DFT results

sublimation Al3(C5Me5)3H6(s) → Al3(C5Me5)3H6(g), molecular crystal, P n a 2₁, 4 formula units in the unit cell
functional: r2SCAN+rVV10//rev-vdW-DF2
remark: the same calculation in rev-vdW-DF2 missed its lab check on differences between like compounds
static sublimation energy without vibrational contributions: 178.7 kJ mol⁻¹
ΔH_sub(298 K) estimated as ΔE_static − 2RT: 173.8 kJ mol⁻¹

fluorinated bixbyite In2O3(111), with 10.1 F per nm², etch step *InF3 + *O + HF(g) + H2O(g) → *InF3-F + *O-H + H2O(g) (HF splitting its H-F bond over InF3 and O, with H2O as the proton's relay), at a site with one In that starts bonded to O at 2.09, O at 2.17, O at 2.29, F at 2.11, F at 2.16 and F at 2.24 Å, 1.78 nm² cell
functional: transition-state theory on RPBE//r2SCAN+rVV10
remark: not checked against measurements; a higher saddle may lie on the way; a lower path may exist; a surface atom is also pulled from its site; the products lie above the transition state; the surface has many forms, and lower ones may exist
log10 of the rate constant in s⁻¹ for passage from the adsorbed state through the TS at 25 °C: -3.8
log10 of the rate constant in s⁻¹ for passage from the adsorbed state through the TS at 250 °C: 3.4
log10 of the rate constant in s⁻¹ for passage from the adsorbed state through the TS at 600 °C: 7.3

InP (indium phosphide), nearest-neighbor S_P–V_P pair, charge +1, spin 1/2, about C1 symmetry, nucleus: P with 4 In at 2.54 to 2.56 Å, 2.56 Å from the atom with the most spin
functional: r2SCAN on HSE06 geometries
remark: this charge is never the stable one
net spin within the atom's Voronoi cell: 0.080 electrons

bare W(110), band of the antisymmetric W-O stretch of O bonded to Mo and two W (one mode per cell) at the reacting site before the step MoO2Cl* → MoO2* + Cl* (earlier: MoO2Cl2 dissociates at its bond to Cl), 1.1 nm² cell
functional: r2SCAN+rVV10
remark: not checked against measurements; other bonds also changed, which the equation doesn't show
infrared band strength per cell for out-of-plane polarisation: 1.1 km/mol